First-principles data

* URu6P4 (No. 187): DFT-r2SCAN mean Bader basin volume (U) 18.1 Å³, mean Bader basin volume (Ru) 14.1 Å³, mean Bader basin volume (P) 12.8 Å³
* CaMnSbO6 (No. 163): r2SCAN+U states at the Fermi level 0.58 per eV per atom
* Ba3Sr3As4P2 (No. 189): r2SCAN+rVV10 shear modulus 23.0 GPa, Young's modulus 58.4 GPa, Poisson ratio 0.27, density 4.44 g/cm³, hydrostatic bulk modulus 42.4 GPa, universal anisotropy index 0.16
* AgGa5S8 (P-42m): r2SCAN shifted to the HSE06 gap calculated onset above band gap 0.34 eV, onset of direct absorption at 10 per μm 4.06 eV, direct absorption at 589 nm 0.00 per μm, efficiency of an ideal solar cell 0.5 μm thick by direct absorption 7.7 %
* Dy7Co4InGe12 (No. 83): DFT-r2SCAN plasma frequency 2.39 eV, rms Fermi velocity 3.09 ×10⁵ m/s, resistivity times mean free path 28.3 ×10⁻¹⁶ Ω m², lowest plasma frequency 1.56 eV, highest plasma frequency 3.49 eV, resistivity times mean free path along best axis 13.9 ×10⁻¹⁶ Ω m²
* CaYAgTe2Se (No. 63): r2SCAN+rVV10 field gradient Vzz (Ag) 1.49 ×10²¹ V/m², field gradient's asymmetry (Ag) 0.37, field gradient Vzz (Ca) -1.00 ×10²¹ V/m², field gradient's asymmetry (Ca) 0.35, quadrupole coupling size (Ca) 0.984 MHz, highest NQR line (Ca) 0.208 MHz
* C12H10N2O5Pb (No. 9): r2SCAN+rVV10 formation energy -0.4 eV per atom
* La4Si3 (No. 220): DFT-r2SCAN states at the Fermi level 0.029 per eV per atom
* SrCaS2 (P63/mmc): r2SCAN+rVV10 quadrupole coupling size (Ca) 0.237 MHz, highest NQR line (Ca) 0.051 MHz, field gradient Vzz (S) -0.66 ×10²¹ V/m², field gradient's asymmetry (S) 0.00, quadrupole coupling size (S) 1.11 MHz, highest NQR line (S) 0.556 MHz
* AgScP2O7 (No. 5): DFT-r2SCAN elastic constant (C11) 232 GPa, elastic constant (C12) 85.3 GPa, elastic constant (C13) 97.4 GPa, elastic constant (C22) 174 GPa, elastic constant (C23) 119 GPa, elastic constant (C33) 202 GPa
* V12ZnAl3 (No. 47): DFT-r2SCAN volume 14 Å³ per atom
* EuSi6ON8 (No. 44): DFT-r2SCAN distance to the next valence band of its spin 0.00 eV, distance to the valence top of the other spin 2.77 eV